At the r2SCAN meta-GGA level, LaScSbTe [#160] shows an electron-phonon resistivity at 300 K of 24.1 uOhm cm.
At the GGA-PBEsol level, Mg3AuAg2 [#123] shows an electron-phonon resistivity at 300 K of 5.1 uOhm cm.
At the GGA-PBEsol level, ordered Ti0.25Hf0.25Zr0.5 [#123] shows an electron-phonon resistivity at 300 K of 37.6 uOhm cm.
According to r2SCAN meta-GGA, HfIr7 [#225] has an electron-phonon resistivity at 300 K of 9.3 uOhm cm.
At the GGA-PBEsol level, LaAg3Al2 [#191] shows an electron-phonon resistivity at 300 K of 37.4 uOhm cm.
According to GGA-PBEsol, WMo [P21/m] has an electron-phonon resistivity at 300 K of 5.3 uOhm cm.
According to r2SCAN meta-GGA, BaPdSi2 [#166] has an electron-phonon resistivity at 300 K of 33.6 uOhm cm.
At the GGA-PBEsol level, W2RhAg [#139] shows an electron-phonon resistivity at 300 K of 40.5 uOhm cm.
According to GGA-PBEsol, CrB-type NiB has an electron-phonon resistivity at 300 K of 9.9 uOhm cm. Measurements on it find a resistivity of 50 μΩ cm (298 K).
According to GGA-PBEsol, TaRuCoMg [F-43m] (remark: doubtful) has an electron-phonon resistivity at 300 K of 13.2 uOhm cm.
At the r2SCAN meta-GGA level, VMo3N4 [#187] shows an electron-phonon resistivity at 300 K of 29.4 uOhm cm.
According to r2SCAN meta-GGA, ScTa2Ru3 [#123] has an electron-phonon resistivity at 300 K of 57.6 uOhm cm.